Crystal  Case  Method  Cr–O(carboxyl) Wiberg bond index  Wiberg bond order of the Cr–N(amine) bond  Wiberg bond index between chromium and the aqua ligand
monocation [Cr(C2H4NO2)2(H2O)2]⁺ in water solution  octahedral, quartet, ligand bound by 2 amine N and 2 carboxyl O; ligand, in any protonation state: glycinate  ωB97M-V/SMD//B3LYP-D4 with no outer waters  0.47  0.37  0.29